First-principles data

Formula & System & Functional & Remark & Pair potential V(r) at r = 0.5 Å [eV] & Pair potential V(r) at r = 0.6 Å [eV] & Pair potential V(r) at r = 0.7 Å [eV] \\
\hline
fluorine–rhenium neutral-atom pair in isolation & lowest electronic state found, relative to the separated-atom limit & scalar-relativistic LDA & not checked against measurements & 978.9 & 527.5 & 289.1 \\